Calculated properties

4H-SiC (P63mc) with Zn on 2.78% of the C sites (1.3×10²¹ cm⁻³), periodic array of neutral dopants, site beside 4 Si (hexagonal), at the undoped r2SCAN lattice, site symmetry 3m, no spin-orbit coupling by TASK on r²SCAN geometries (remark: not checked against measurements; another form is close in energy, and other methods may prefer it) -> share of the conduction band edge on Zn 5.0 %, spin splitting of the conduction band edge (minority minus majority) 0.006 eV